HfO$_{2}$(001) (monoclinic, clean surface), ordered monolayer of the phosphonic acid C18H39O3P (R-PO(OH)2 → RPO3H* + H*, R = octadecyl, H* on a surface anion) / rev-vdW-DF2 (remark: this kind of calculation missed its lab check; at one density or more, protons moved, so the layer isn't quite the equation's product; at one density or more, includes a rearrangement of the surface) / coverage Γ with the lowest energy per adsorbed molecule (2.53 or 3.79): 2.53 molecules/nm²
capture of a free electron by vapor-phase MnBr(CO)$_{4}$ with dissociation to MnBr(CO)$_{3}$⁻ + CO / PBE0-D3(BJ)//ωB97X-D3(BJ) (remark: not checked against measurements; the double hybrid and the other functionals disagree) / thermochemical onset at 0 K: -1.07 eV
3C-SiC (F$\bar{4}$3m), niobium replacing carbon / r2SCAN with HSE06 band edges (remark: a charge may not be stable; such peaks were too low in GaN) / peak emission energy E$_{em}$ for electron capture at charge +2 (if radiative): 0.98 eV
monoclinic Ga$_{2}$O$_{3}$, nitrogen interstitial defect, q = -1, 3-coordinate O site, point group Cs / HSE06 at r2SCAN's lattice / bond length r(N–O) in the defect centre: 1.414 Å
(0001)-oriented β-Si$_{3}$N$_{4}$ with surface concentrations of 6.0 × 10¹⁴ NH$_{2}$/cm² and 6.0 × 10¹⁴ NH/cm², C atom (bonded to 3 H and Al; one of 2 alike) of intact adsorbed AlMe2(OiPr), 0.67 nm⁻² coverage / PBEsol ΔSCF on r2SCAN+rVV10 geometries (remark: not checked against measurements) / C 1s photoelectron binding-energy shift ΔE$_{b}$, taking C bonded to 3 H and Al in gaseous Me2Al(O-i-Pr) as zero: -2.43 eV
gas-phase reaction LaCp2(iPr) → LaCp2 + iPr / PBE0-D3(BJ) (remark: not checked against measurements) / BDE_298: 222.9 kJ mol⁻¹ / reaction entropy at 298 K and 1 bar: 192 J/(mol K)
underdense amorphous InGaZnO$_{4}$ of density 5.24 g/cm³, O atom (bonded to 1 In and 2 Ga; 3.10 Å from the defect) at interstitial H (charge -1; as H on metal; nearest metals Ga at 1.6 Å, Zn at 1.8 Å, Ga at 3.0 Å, Zn at 3.2 Å and Ga at 3.3 Å) / DFT-r2SCAN (remark: not checked against measurements; a learned potential made the glass; usually not the lowest form at this charge; without the cell's charged background, about 0.2 eV higher per unit of positive charge; with the core hole its sign may differ) / initial-state ΔBE(O 1s) vs. the O mean in the defect-free film: 0.15 eV / initial-state oxygen 1s core-electron binding energy minus that of the same atom without the defect: 0.13 eV
amorphous Ga-Zn-O with Ga:Zn = 1:1, H atom (of a hydroxyl; nearest O at 0.975 and 1.88 Å; its O has Zn at 1.95 Å (which has 3 O), Zn at 1.98 Å (4 O), Zn at 2.26 Å (5 O)) at an O vacancy holding two H (charge +2; as one H on metal and a hydroxyl; the missing O was bonded to 2 Ga and 1 Zn; nearest metals Ga at 1.7 Å, Ga at 2.1 Å, Zn at 2.2 Å, Zn at 3.3 Å and Zn at 3.5 Å) / HSE06 on r2SCAN geometries (remark: such values missed their lab check, which had only other elements; a learned potential made the glass) / electric quadrupole coupling constant C_Q of the ²H nucleus: 0.260 MHz / η$_{Q}$: 0.03
MoHO$_{2}$Cl* + H* → MoO$_{2}$Cl* + H$_{2}$* on Mo(110) / harmonic transition-state theory on r2SCAN+rVV10//rev-vdW-DF2 (remark: the same calculation in rev-vdW-DF2 missed its lab check on barriers) / lg(k$_{f}$/s⁻¹) at 200 °C, site-normalised, unit coverages: -0.4 / lg(k$_{f}$/s⁻¹) at 300 °C, site-normalised, unit coverages: 2.1 / lg(k$_{f}$/s⁻¹) at 400 °C, site-normalised, unit coverages: 3.8 / common logarithm of the rate constant of the back reaction in s⁻¹ per site, at 300 °C and unit coverages: 9.3
Si$_{36}$N$_{22}$C$_{28}$H$_{54}$ model of a-SiCN:H at 39 at% H, reaction Si-N + NH3 → Si-NH2 + H-N of one molecule with one Si-N bond, at one 1.77 Å bond picked for a low transition state, with the attacked Si bonded to 3 N and 1 C, and the leaving N to 3 Si at angles of 118° and 122° to the bond, before the molecule comes / r2SCAN+rVV10 (remark: the glass is a bond-switching model) / attacked-Si Bader charge: 3.03 e / QTAIM charge of the leaving N atom: -2.31 e
amorphous In-Ga-Zn oxide (In:Ga:Zn = 5:1:6), O atom (neighbours In at 2.13 Å (which has 6 O), In at 2.20 Å (6 O), In at 2.25 Å (6 O), In at 2.30 Å (6 O)), defect-free, quenched sample 3, rearranged to a lower form, 1 eV broadening, energy scale calibrated to ZnO's measured peak / r2SCAN with a full core hole (remark: not checked against measurements; a learned potential made the glass) / O K-edge absorption cross section at the 1st of 3 peaks: 1.17 Mb / O K-edge XAS peak cross-section (peak 2 of 3): 0.69 Mb / O K-edge absorption cross section at the 3rd of 3 peaks: 0.84 Mb
sapphire (Al$_{2}$O$_{3}$), defect pair of silicon replacing aluminum and a hydrogen interstitial defect, most favourable atomic arrangement for each defect charge / DD-r2SCAN (remark: not checked against measurements) / relaxation volume in charge state 0: 6.1 Å3 / dE_f/dε for biaxial strain in the (001) plane, tension positive, q = 0: -311 meV/% / minimum ∂E$_{form}$/∂ε over orientations, uniaxial tension along [100] with lateral relaxation, charge state 0: -219 meV/% / highest slope of formation energy vs. tensile strain among defect orientations, uniaxial stress along [100], charge 0: -43 meV/%
gaseous [Cd(NMe2)2]2 / PBE0-D3(BJ) / shortest Cd-N bond length (center to ligand): 2.027 Å / longest center-to-ligand Cd-N distance: 2.304 Å / IAO atomic charge at the Cd center: 1.34 e / QTAIM charge on the central Cd: 1.05 e / central atom–central atom distance: 3.235 Å
the gas-phase reaction Mo(CO)5(SMe2) → Mo(CO)4(SMe2) + CO / ωB97M(2)//PBE0-D3(BJ) (remark: this method missed its lab check) / BDE_298: 155.0 kJ mol⁻¹
L12 ZrRh3 (Pm-3m), (111) top surface, current along [10-1], single crystal with fully diffuse surfaces / r2SCAN + a Boltzmann size-effect model (remark: not checked against measurements; its bulk resistivity comes from a calculation that missed its lab check) / film resistivity ρ at t = 5 nm, T = 295 K: 20.2 micro-ohm cm / film resistivity ρ at t = 10 nm, T = 295 K: 16.0 micro-ohm cm / film resistivity ρ at t = 20 nm, T = 295 K: 13.8 micro-ohm cm
CH$_{3}$ adsorbed on the Si-terminated (112) surface of tetragonal MoSi$_{2}$ / detailed balance with unit sticking on r2SCAN+rVV10//rev-vdW-DF2 (remark: the same calculation in rev-vdW-DF2 missed its lab check on binding energies) / log10 of the desorption rate constant in s⁻¹ at 200 °C: -12.3 / log10 of the desorption rate constant in s⁻¹ at 300 °C: -7.3 / log10 of the desorption rate constant in s⁻¹ at 400 °C: -3.9
gas-phase reaction Mg(iPr)2 → MgH(iPr) + propene / CCSD(T)//PBE0-D3(BJ) (remark: not checked against measurements) / enthalpy of activation at 298 K (one step): 134.5 kJ mol⁻¹
amorphous In-Ga-Zn oxide (In:Ga:Zn = 2:1:2), O atom (neighbours Ga at 1.82 Å (which has 4 O), Zn at 1.88 Å (4 O), In at 2.13 Å (6 O)), defect-free, quenched sample 2, 1 eV broadening, energy scale calibrated to ZnO's measured peak / r2SCAN with half a core hole (remark: such values missed their lab check; a learned potential made the glass) / O K-edge onset energy (σ = 0.25 Mb): 532.35 eV / O K-edge XAS intensity-weighted average energy (IWAE, 528–548 eV): 538.99 eV / E$_{peak}$ (O K-edge XAS, peak 1 of 2): 534.4 eV / energy of the 2nd of 2 maxima in the oxygen K-edge X-ray absorption spectrum: 536.8 eV
the rock-salt TaC(001) / hcp Ru(0001) junction, listed from the bottom up, matched at 3:5 surface cells, strained by up to 2.5%, each crystal's close-packed rows turned from the last one's by 14° / DFT-r2SCAN (remark: an idealized interface) / interlayer spacing (between the lower TaC and the upper Ru): 2.21 Å / d$_{min}$(C–Ru) across the lower TaC/upper Ru interface: 2.13 Å / d$_{min}$(Ta–Ru) across the lower TaC/upper Ru interface: 2.55 Å
gas-phase ion-pair dissociation e⁻ + SiHCl$_{2}$I → SiHCl$_{2}$⁺ + I⁻ + e⁻ / CCSD(T)//ωB97X-D3(BJ) (remark: not checked against measurements) / thermochemical onset at 0 K: 7.94 eV
Si$_{0.5}$Ge$_{0.5}$(100)-(2×1) with its dimer atoms each bearing one Cl, etch step (*Ge)2GeCl2 + Cl2(g) → (*Ge)GeCl3 + *GeCl (Cl2 breaking the Ge-Ge back bond; once the site has reacted with 1 Cl2), at a site where one Ge atom starts bonded to Cl at 2.14, Cl at 2.25, Ge at 2.43, Ge at 2.53 Å, 1.22 nm² cell / r2SCAN+rVV10 (remark: includes the strain of a crowded layer; one random arrangement of the alloy) / ΔE$_{ZPE}$ for the barrier measured from the adsorbed state: 0.00 eV / zero-point contribution to the energy of the transition state above the separated reactants: 0.01 eV / zero-point energy change upon adsorption prior to reaction: 0.01 eV / reaction ZPE change, ΔZPE_rxn (product minus separated reactants): 0.04 eV
amorphous In-Ga-O with In:Ga = 2:1, In atom (neighbours O at 2.05, 2.12, 2.15 and 2.24 Å; nearest metal Ga at 3.06 Å; 1.89 Å from the defect) with the most spin in its sphere at an O vacancy (charge +1; the missing O was bonded to 4 In; nearest metals In at 1.9 Å, In at 2.1 Å, In at 2.3 Å, In at 2.5 Å and Ga at 3.4 Å) / DFT-r2SCAN (remark: not checked against measurements; a learned potential made the glass; it may ionize in a larger cell; this method's Ga and In couplings were 30 to 70% too small in two measured radicals; the isotropic part lacks core polarization; this form is never the stable one in HSE06) / ¹¹⁵In isotropic hyperfine coupling constant: 1480 MHz / principal value of A(¹¹⁵In) with the smallest magnitude: 1447 MHz / ¹¹⁵In hyperfine interaction along the principal axis of second-strongest coupling: 1448 MHz / A$_{max}$(¹¹⁵In) (hyperfine principal value of largest magnitude): 1544 MHz
O site occupied by Cl in a stack of amorphous Al$_{2}$O$_{3}$ between two W(110) contacts with an extra 6.2 O per nm², at interface 1, 1.8 Å away from the last atomic plane of the electrode, bonded to 1×Al and 3×W, 8.8×10¹³ cm⁻² / DFT-PBEsol (remark: one site in one model; the defect moves or rebonds away from this site; includes a wider rearrangement of the stack; not checked against measurements) / defect formation energy for electrons exchanged with the electrode Fermi level, with respect to Cl$_{2}$ and O$_{2}$ molecules: 3.17 eV
V$_{3}$B$_{2}$ (P4/mbm), J ⟂ [001] within the (110) surface plane, single crystal, Fuchs-Sondheimer-type diffuse surfaces with p = 0 / r2SCAN + a Boltzmann size-effect model (remark: not checked against measurements; its bulk resistivity comes from a calculation that missed its lab check) / film resistivity ρ at t = 5 nm, T = 295 K: 23.6 micro-ohm cm / film resistivity ρ at t = 10 nm, T = 295 K: 17.9 micro-ohm cm / film resistivity ρ at t = 20 nm, T = 295 K: 14.8 micro-ohm cm